Q: What does r2SCAN meta-GGA give for CaF2 [Fm-3m] (remark: doubtful)?
A: The average κL at 300 K is 10.96 W/(m K) and the directionally averaged lattice thermal conductivity at 300 K without isotope scattering is 11.02 W/(m K).
In the lab, it shows a thermal conductivity of 9.7 W/(m K).

Q: What does DFT (PBEsol) give for Ba2CaMg6Sb6 [P-31m]?
A: The average κL at 300 K is 3.430 W/(m K), the 300 K lattice thermal conductivity (LTC) transverse to the c axis is 3.479 W/(m K), the lattice thermal conductivity in the c direction at 300 K is 3.334 W/(m K) and the directionally averaged lattice thermal conductivity at 300 K without isotope scattering is 3.465 W/(m K).

Task: estimate the PET-OMAD-S (machine-learned potential) result for SnSi3 [P-3m1] (+4.5% strain applied along the [0001] axis).
Answer: average κL at 300 K 33.39 W/(m K), 300 K lattice thermal conductivity (LTC) transverse to the c axis 39.72 W/(m K), lattice thermal conductivity in the c direction at 300 K 20.74 W/(m K) and directionally averaged lattice thermal conductivity at 300 K without isotope scattering 37.23 W/(m K)

Q: What does DFT (PBEsol) give for MgZnTe2 [P-4m2] (4/4 SL)?
A: The average κL at 300 K is 7.325 W/(m K), the 300 K lattice thermal conductivity (LTC) transverse to the c axis is 8.036 W/(m K), the lattice thermal conductivity in the c direction at 300 K is 5.903 W/(m K) and the directionally averaged lattice thermal conductivity at 300 K without isotope scattering is 7.531 W/(m K).

Q: What does PET-MAD-S 1.6+D3(BJ) (machine-learned potential) give for Al2BP2As [P3m1] (-1.5% biaxial strain in the (10-10) plane)?
A: The average κL at 300 K is 61.61 W/(m K), the 300 K lattice thermal conductivity (LTC) transverse to the c axis is 66.09 W/(m K), the lattice thermal conductivity in the c direction at 300 K is 52.64 W/(m K) and the directionally averaged lattice thermal conductivity at 300 K without isotope scattering is 62.03 W/(m K).

Task: estimate the DFT (PBEsol) result for ZnCN2 [R-3m] (remark: doubtful: two programs disagree under PBEsol).
Answer: average κL at 300 K 4.976 W/(m K), 300 K lattice thermal conductivity (LTC) transverse to the c axis 4.194 W/(m K), lattice thermal conductivity in the c direction at 300 K 6.541 W/(m K) and directionally averaged lattice thermal conductivity at 300 K without isotope scattering 5.008 W/(m K)

Q: What does PET-OMAD-S (machine-learned potential) give for Na4OI2 [I4/mmm]?
A: The average κL at 300 K is 1.123 W/(m K), the 300 K lattice thermal conductivity (LTC) transverse to the c axis is 1.323 W/(m K), the lattice thermal conductivity in the c direction at 300 K is 0.723 W/(m K) and the directionally averaged lattice thermal conductivity at 300 K without isotope scattering is 1.124 W/(m K).

Task: estimate the PET-OMat-S+D3(BJ) (machine-learned potential) result for Lu2S3 [C2/c].
Answer: average κL at 300 K 4.660 W/(m K) and directionally averaged lattice thermal conductivity at 300 K without isotope scattering 4.682 W/(m K)

Task: estimate the PET-OMAD-S (machine-learned potential) result for Al5P4Sb [I-4] (-1.5% biaxial strain parallel to (001)).
Answer: average κL at 300 K 24.32 W/(m K), 300 K lattice thermal conductivity (LTC) transverse to the c axis 24.75 W/(m K), lattice thermal conductivity in the c direction at 300 K 23.47 W/(m K) and directionally averaged lattice thermal conductivity at 300 K without isotope scattering 24.56 W/(m K)

Task: estimate the r2SCAN meta-GGA result for In2PN [P-4m2] (remark: metallic, and in good metals electrons carry most of the heat; the lattice part leaves out scattering by electrons, so may be too high).
Answer: average κL at 300 K 31.90 W/(m K), 300 K lattice thermal conductivity (LTC) transverse to the c axis 33.44 W/(m K) and directionally averaged lattice thermal conductivity at 300 K without isotope scattering 32.00 W/(m K)

Q: What does r2SCAN meta-GGA give for KLiCdO2 [P3m1]?
A: The average κL at 300 K is 3.468 W/(m K), the 300 K lattice thermal conductivity (LTC) transverse to the c axis is 3.765 W/(m K), the lattice thermal conductivity in the c direction at 300 K is 2.874 W/(m K) and the directionally averaged lattice thermal conductivity at 300 K without isotope scattering is 3.497 W/(m K).

Task: estimate the DFT (PBEsol) result for NaMgAs [P4/nmm].
Answer: average κL at 300 K 2.448 W/(m K), 300 K lattice thermal conductivity (LTC) transverse to the c axis 2.885 W/(m K), lattice thermal conductivity in the c direction at 300 K 1.574 W/(m K) and directionally averaged lattice thermal conductivity at 300 K without isotope scattering 2.498 W/(m K)